First-principles data

r2SCAN+rVV10 with HSE06 band edges predicts that the Pm-3m KHgF3(110)/P21/c La2SiO5(010) interface has a VBO (KHgF3 − La2SiO5) of 0.13 eV and a CBO (KHgF3 − La2SiO5) of -3.95 eV.